First-principles data

According to r²SCAN on HSE06 geometries, a vanadium atom occupying an In lattice site in bixbyite In2O3 (space group Ia-3) (charge +1, spin 1/2, on the In site with 6 O at a mean 2.19 Å, about C2 symmetry, nucleus: In with 6 O at 2.13 to 2.26 Å, 3.35 Å from the atom with the most spin, mean of 2 alike) (remark: the isotropic part lacks core polarization) has an isotropic hyperfine coupling constant a_iso for ¹¹⁵In of 155 MHz and a ¹¹⁵In anisotropic HF coupling A_aniso (A∥ = A_iso + 2A_aniso) of 2.85 MHz.